Computed values

Within PBEsol, Ni substituting for Rh in La6RhCo (R-3) (1 in 4) is found to have an energy of substitution of 1.01 eV.

Within HSE06, Pd substituting for Ru in Ta2RuCo5 (Cmmm) (1 in 4) is found to have an energy of substitution of -0.09 eV.

A substitutional Ir impurity at the Ge site in Bi2Ge3O9 (P6_3/m, hexagonal) (1 in every 6 substituted) was studied in SevenNet-0 (machine-learned potential), where its energy of substitution equals 4.21 eV.

A substitutional W impurity at the Nb site in Ga2Nb3C (P4_132, cubic) (1 in every 12 substituted) was studied in SCAN+rVV10 (remark: doubtful: it includes the strain energy of another functional's geometry), where its energy of substitution equals 1.32 eV.